Simulation summary

transition-state theory on r2SCAN+rVV10 (no better than guessing on published processes) gives the initial uptake of tetrakis(dimethylamido)molybdenum with no inhibitor on Cu<sub>2</sub>O(100) model of Cu native oxide with 5.6 bridging OH nm⁻² compared with amorphous SiO<sub>2</sub> with 4.1 OH nm⁻² (precursor at 10 Pa) (remark: this method missed its lab check on sticking probabilities; first steps on ideal surfaces, not a film's selectivity; one patch of a glass that a learned potential made; the slab has a lower form; this approach missed its lab check on selectivity; uptake on SiO2 may be too high) a log10 of the uptake rate on oxidised Cu over that on SiO2 (150 °C) of 0.0, a log10 of the uptake rate on oxidised Cu over that on SiO2 (250 °C) of -0.8 and a log10 of the uptake rate on oxidised Cu over that on SiO2 (350 °C) of -1.7.